First-principles data

Crystal & Space group & System & Functional & Highest power factor over relaxation time (300 K) [×10¹⁰ W/(m K² s)] & Highest power factor over relaxation time (600 K) [×10¹⁰ W/(m K² s)] & Highest power factor over relaxation time (900 K) [×10¹⁰ W/(m K² s)] \\
\hline
La₂O(CN₂)₂ & #15 & n-type carriers & HSE06 with spin–orbit coupling & 11 & 26 & 35 \\
MgBe₂Se₃ & #9 & p-type transport & HSE06 with spin–orbit coupling & 7.8 & 24 & 41 \\